Simulation summary

| Formula | System | Method | Remark | Result |
|---|---|---|---|---|
| gaseous Mo(NCMe) | name: (acetonitrile)molybdenum | PBE0-D3(BJ)//ωB97X-D3(BJ) | not checked against measurements; a ground state's spin is unsure | adiabatic electron affinity (EA_a) 0.65 eV; vertical detachment energy of the anion 0.69 eV |
| gaseous MnI(CO)4 | name: tetracarbonyliodomanganese | PBE0-D3(BJ)//ωB97X-D3(BJ) | not checked against measurements | adiabatic electron affinity (EA_a) 2.58 eV |
| gaseous ZnH(NEtMe) | name: (ethylmethylamido)hydridozinc | CCSD(T)//ωB97X-D3(BJ) | not checked against measurements; the ion is at best metastable | adiabatic electron affinity (EA_a) -0.31 eV; vertical detachment energy of the anion 0.55 eV |
| gaseous SiF2(O2CH) | name: difluoro(formato)silicon | ωB97M-V//ωB97X-D3(BJ) | not checked against measurements | AEA (anion rearranges) 2.62 eV |